Computed values

crystal, space group, case, method, remark, result
BN, F-43m, "Sb migration by the interstitial mechanism, path: the lowest for long-range travel, charge +3", hybrid DFT (HSE06), depends on the cell's size; not checked against measurements, migration energy barrier 6.53 eV
galena (PbS), "Fm-3m, #225", P replacing Pb (PPb), r²SCAN+rVV10 with HSE06 band edges + a hydrogenic model with r²SCAN's band mass, "spin-orbit coupling matters here, and is left out; this method missed its lab check", ε(1+/0) − Ev 0.80 eV; donor ionization energy (1+/0) 0.00 eV
gaseous Ru(CH3)2Cl2, -, -, PBE0-D3(BJ)//ωB97X-D3(BJ), -, ES − ET 19.0 kJ/mol
(100) surface of β-ZrF4 with one ZrF4 unit added, -, "reaction Zr(NMe2)2* + F* + Ga(NMe2)3(g) → Zr(NMe2)3* + GaF(NMe2)2(g) at the added Zr atom (originally bonded to 6 F), 1.54 nm² cell", rev-vdW-DF2//r²SCAN+rVV10, not checked against measurements; a state may be metastable, ΔE of ligand uptake -0.25 eV
wurtzite ZnO, P63mc, "Ag on Zn's site next to Sn on Zn's site, in its lowest form at each charge", DD-r²SCAN, not checked against measurements, "ΔV_rel (q = +1, EF = EV) 17.5 Å3; relaxation volume (charge state +1, electron reservoir at the CBM) 20.0 Å3; biaxial strain coefficient of the formation energy ((001) plane, tensile strain positive) in charge state +1, Fermi energy at the valence-band maximum -274 meV/%; dE_f/dε for uniaxial stress ∥ [100] (ε > 0 in tension, q = +1, EF = E_VBM, min. over orientations) -84 meV/%; maximum strain derivative of the defect formation energy over orientations, uniaxial tension along [100], charge state +1, Fermi level at the VBM -70 meV/%"
the aqueous cleavage of the Si-O bond of Si(OH)F2-OSi(OH)3 (a cluster model of SiO2) by HF with HCl, -, "3 further explicit waters, etchant at 1 mol/L, its parts already together, associative path", PBE0-D3(BJ)/SMD//B3LYP-D4, this method missed its lab check, "ΔG‡(25 °C, largest rise from reactants or any earlier minimum) 36.8 kJ/mol; lg(k/s⁻¹) per bond from Eyring theory at 25 °C and c(preassociated etchant) = 1 mol/L 6.3"
"SiF3–N(CH3)2 + H2O (aqueous Si–N cleavage, SiCN cluster model)", -, "3 further explicit waters, in pure water, associative path", DLPNO-CCSD(T)/CBS//B3LYP-D4 plus ωB97M-V/SMD solvation, this method missed its lab check; the change with temperature is unreliable; ωB97M-V's Si-N barriers are far below those from measured etch rates, lg(k/s⁻¹) per bond from Eyring theory in pure H2O at 80 °C 5.2; lg(k/s⁻¹) per bond from Eyring theory in pure H2O at 160 °C 5.1
ferroelectric orthorhombic HfO2, -, "Al–Si complex (AlHf–SiHf), charge 0, spin 1/2, about C1 symmetry", r²SCAN on HSE06 geometries, "a lower, rearranged state exists; the electron may be partly the host's own", total aluminum spin population -0.01 electrons; total hafnium spin population -0.01 electrons; total oxygen spin population 1.03 electrons; total silicon spin population 0.00 electrons
wurtzite AlN, -, "B–Sc complex (BAl–ScAl), charge +1, spin 1/2, about Cs symmetry, nucleus: Al with 4 N at 1.87 to 1.93 Å, 1.93 Å from the atom with the most spin", DD-PBE0 on HSE06 geometries, -, ²⁷Al nuclear quadrupole coupling constant (NQCC) 6.26 MHz; spin density integrated over the atom's Voronoi cell 0.001 electrons
the aqueous cleavage of the Y-O bond of YF2(H2O)-OY(OH)2(H2O) (a cluster model of Y2O3) by H2O2 (keeping its O-O bond), -, "3 further explicit waters, etchant at 1 mol/L, a second alternative to the lowest path found, a path on which the metal first binds the new group", r²SCAN-D4/SMD//B3LYP-D4, "this method missed its lab check; the metal has fewer neighbors than in many solids, so may react far more easily than its film; the metal may hold too few waters; ωB97M-V's barriers on metals are below measured ones; forms with a further bridge, which can be much lower, were left out", "ΔG‡(25 °C, largest rise from reactants or any earlier minimum) 38.8 kJ/mol"
hydroxylated α-Al2O3(0001) surface with 15.3 bridging OH groups per nm², -, "band of the O-H stretch of weakly hydrogen-bonded OH bonded to two Al and Mo (one mode per cell) at the reacting site before the step O-H* + (O)2MoF4* → (O)3MoF3* + HF (earlier: MoF6 binds at O-H and loses F as HF, then the grafted group loses F as HF to another O-H), 1.4 nm² cell", DFT-PBEsol, not checked against measurements, out-of-plane IR intensity per cell 1.1 km/mol
α-cristobalite SiO2(101) with 4.9 Q3 silanols (single Si-OH) per nm², -, "reaction Fe(CO)5 → Fe(CO)4* + CO (neutral ligand's displacement), 1.63 nm² cell", rev-vdW-DF2//r²SCAN+rVV10, not checked against measurements, "barrier height referenced to the adsorbed state 1.57 eV; energy of the transition state above the separated reactants 1.15 eV; reverse barrier from the adsorbed products 0.33 eV; max(Ej − Ei) over all states i and later states j of the reaction path, including the desorbed state 1.57 eV"